Simulation summary

At the optB88-vdW//r2SCAN+rVV10 level, the reaction SiH3(NSi2H6) → SiH2(NSi2H6)* + H* at a full inhibitor layer of aniline (bound by aniline → C6H6N* + ½ H2; 5.4 per nm²), less one molecule per cell, on clean (111) facet of Cu (in-plane cell area 1.48 nm²) (remark: not checked against measurements) shows a reaction energy (from the separated reactants to the adsorbed products) of 0.09 eV.

At the optB88-vdW//r2SCAN+rVV10 level, MoO2Cl2 adsorbed on a full inhibitor layer of octylphosphonic acid (bound by OctPO3H2 → PC8H18O3* + ½ H2; 5.9 per nm²), less one molecule per cell, on clean (110) facet of Mo (in-plane cell area 1.54 nm²) (remark: not checked against measurements; it binds more strongly between the inhibitors; the reference layer relaxed to a lower form) shows a molecular adsorption energy (negative if bound) of -0.98 eV.

At the transition-state theory on r2SCAN+rVV10 (no better than guessing on published processes) level, the initial uptake of bis(ethylcyclopentadienyl)ruthenium with no inhibitor on bare tetragonal W2N(001), of the β-Mo2N type versus methylated amorphous SiO2 (a model of SiOCH), with 2.8 Si-CH3 and 1.4 OH per nm² (precursor at 10 Pa) (remark: this method missed its lab check on sticking probabilities; first steps on ideal surfaces, not a film's selectivity; one patch of a glass that a learned potential made; the slab has a lower form; the slab may have a lower form; this approach missed its lab check on selectivity; uptake on SiOCH may be too high; uptake on W2N(001) may be too high) shows a log10 of the uptake rate on W2N(001) over that on SiOCH (250 °C) of 18.6 and a log10 of the uptake rate on W2N(001) over that on SiOCH (350 °C) of 15.6.

According to transition-state theory on r2SCAN+rVV10, the reaction C8H18O3P* → C8H17* + HO3P* at a full inhibitor layer of octylphosphonic acid (bound by OctPO3H2 → PC8H18O3* + ½ H2; 5.7 per nm²) on clean (0001) facet of Ru (in-plane cell area 1.57 nm²) (remark: this method missed its lab check on layers' densities and losses; with estimated vibrations) has a log10 of the prefactor of the forward reaction in s⁻¹ (250 °C) of 13.7 and a log10 of the rate constant of the forward reaction in s⁻¹ (250 °C) of -15.9.

At the rev-vdW-DF2//r2SCAN+rVV10 level, the reaction Mo(CO)6 → Mo(CO)5* + CO* at a full inhibitor layer of benzenethiol (bound by PhSH → C6H5S* + ½ H2; 2.8 per nm²) on bare TiN(100) (1.78 nm² cell) (remark: not checked against measurements; the inhibitors move aside, over an unknown barrier) shows a reaction energy (from the separated reactants to the adsorbed products) of 0.28 eV.

According to transition-state theory on rev-vdW-DF2//r2SCAN+rVV10, the reaction Ge2H6 → GeH2(GeH3)* + H* on amorphous HfO2 with 6.7 OH per nm² (1.19 nm² cell, gas at 10 Pa) (remark: this method missed its lab check on sticking probabilities; one patch of a glass that a learned potential made; other bonds change too; with estimated vibrations) has a log10 of the rate constant of the reaction from the adsorbed state in s⁻¹ (250 °C) of -1.9.

At the rev-vdW-DF2//r2SCAN+rVV10 level, the reaction O-H* + Co(iPr-amd)2 → O-Co(iPr-amd)* + HiPr-amd (Co(iPr-amd)2 = bis(N,N'-diisopropylacetamidinato)cobalt) at a full inhibitor layer of (dimethylamino)trimethylsilane (bound by SiMe3(NMe2) + H* → SiC3H9* + C2H7N; 2.8 per nm²) on amorphous SiO2 surface with an OH density of 4.1 nm⁻² (in-plane cell area 1.45 nm²) (remark: not checked against measurements; one patch of a glass that a learned potential made; the slab has a lower form) shows a reaction energy (from the separated reactants to the separated products) of 1.00 eV.

At the transition-state theory on HSE06-D3(BJ)//r2SCAN+rVV10 level, bis(ethylcyclopentadienyl)ruthenium adsorbed on a full inhibitor layer of 1,2-ethanedithiol (bound by ethanedithiol + NH2* → C2H5S2* + NH3; 3.4 per nm²) on amorphous Si3N4 surface with 4.3 NH2 nm⁻² and 4.3 NH nm⁻² (in-plane cell area 1.16 nm²) (remark: not checked against measurements; crowded by its periodic images; one patch of a glass that a learned potential made; the reference layer relaxed to a lower form; the slab has a lower form; with estimated vibrations) shows a Arrhenius activation energy of molecular desorption (250 °C) of 0.70 eV, a log10 of the rate constant of molecular desorption in s⁻¹ (150 °C) of 9.9, a log10 of the rate constant of molecular desorption in s⁻¹ (250 °C) of 11.5 and a log10 of the rate constant of molecular desorption in s⁻¹ (350 °C) of 12.6.

According to transition-state theory on rev-vdW-DF2//r2SCAN+rVV10, the reaction MoCl5 → MoCl4* + Cl* at a full inhibitor layer of octylphosphonic acid (bound by OctPO3H2 → PC8H18O3* + ½ H2; 5.4 per nm²), less one molecule per cell, on clean (110) facet of W (at a gas pressure of 10 Pa, in a 1.48 nm² simulation cell) (remark: not checked against measurements; an inhibitor lifts off the surface, over an unknown barrier; from a constrained structure, not a true saddle; includes a rearrangement of the surface; other bonds change too; the inhibitors move aside, over an unknown barrier; the reference layer relaxed to a lower form; the top may be a constrained point on the way into the layer; the top may be too high; with estimated vibrations) has a log10 of the reverse rate constant in s⁻¹ (400 °C) of -9.6 and a log10 of the reaction probability per collision (400 °C) of -5.8.

According to transition-state theory on optB88-vdW//r2SCAN+rVV10, H2 adsorbed on a full inhibitor layer of 3-hexyne (bound by hexyne → C6H9* + ½ H2; 3.0 per nm²) on clean (111) facet of Pt (at a gas pressure of 10 Pa, in a 1.67 nm² simulation cell) (remark: r2SCAN+rVV10 missed its lab check on layers' densities and losses) has a log10 of the equilibrium fractional coverage by the intact molecule, ignoring reactions (250 °C) of -6.9.

At the optB88-vdW//r2SCAN+rVV10 level, the reaction Mo(NtBu)2(NMe2)* + H2 → MoH(NtBu)2* + HNMe2 on amorphous MoO3 with 4.1 OH per nm² (a model of molybdenum's native oxide), carrying the product of O-H* + Mo(NtBu)2(NMe2)2 → O-Mo(NtBu)2(NMe2)* + HNMe2 (in-plane cell area 1.46 nm²) (remark: not checked against measurements; one patch of a glass that a learned potential made) shows a reaction energy (from the separated reactants to the separated products) of 1.10 eV.

At the transition-state theory on rev-vdW-DF2//r2SCAN+rVV10 level, aniline adsorbed on θ-TaN(0001), with a full layer of NH in the places of the next N (0.89 nm² cell) (remark: not checked against measurements; a structure isn't fully relaxed; its electronic state is in doubt) shows a Arrhenius activation energy of molecular desorption (250 °C) of 0.39 eV, a log10 of the rate constant of molecular desorption in s⁻¹ (150 °C) of 11.7 and a log10 of the rate constant of molecular desorption in s⁻¹ (250 °C) of 12.6.

According to optB88-vdW//r2SCAN+rVV10, the reaction C6H11O* + H2 → C6H12O + H* at a full inhibitor layer of 3-hexyne (bound by hexyne + H* → C6H11*; 2.8 per nm²) on wurtzite CoO(0001) with 5.7 bridging OH per nm² (a model of cobalt's native oxide) (1.40 nm² cell) (remark: r2SCAN+rVV10 missed its lab check on layers' densities and losses; this method nearly closes the oxide's gap) has an activation barrier (from the adsorbed state) of 1.05 eV, a transition-state energy (relative to the separated reactants) of 0.97 eV, a reaction energy (from the separated reactants to the adsorbed products) of 0.91 eV, a reaction energy (from the separated reactants to the separated products) of 1.84 eV, a reaction energy (from the separated reactants to the separated products, with the surface annealed) of 1.44 eV and a desorption energy of the gaseous product of 0.93 eV.

At the transition-state theory on rev-vdW-DF2//r2SCAN+rVV10 level, the reaction Ru(dmbd)(CO)3 → C9H9O3Ru* + H* (by C-H scission; Ru(dmbd)(CO)3 = tricarbonyl(2,3-dimethylbutadiene)ruthenium) on bare NiSi(010), in the setting Pnma, whose b is the shortest axis (1.13 nm² cell, gas at 10 Pa) (remark: this method missed its lab check on sticking probabilities; a lower path may exist; a lower, reacted state exists; the slab has a lower form) shows a log10 of the reverse rate constant in s⁻¹ (250 °C) of 3.9 and a log10 of the reaction probability per collision (250 °C) of -1.7.

According to transition-state theory on HSE06-D3(BJ)//r2SCAN+rVV10, the reaction [C6H5N]H* + MoCl5 → [C6H5N]MoCl4* + HCl at a full inhibitor layer of aniline (bound by aniline + OH* → C6H6N* + H2O; 4.9 per nm²) on hydroxylated wurtzite ZnO(0001), with 5.6 bridging OH per nm² (1.44 nm² cell, gas at 10 Pa) (remark: not checked against measurements; from a constrained structure, not a true saddle; the polar slab has an unscreened field; with estimated vibrations) has a log10 of the reaction probability per collision (400 °C) of -29.2.

At the transition-state theory on optB88-vdW//r2SCAN+rVV10 level, the reaction C4H9S* → C4H9* + S* at a full inhibitor layer of butanethiol (bound by BuSH → C4H9S* + ½ H2; 5.7 per nm²) on clean (111) facet of Ir (in-plane cell area 1.59 nm²) (remark: r2SCAN+rVV10 missed its lab check on layers' densities and losses; the products may lie far above their lowest places; with estimated vibrations) shows a log10 of the reverse rate constant in s⁻¹ (250 °C) of 7.3.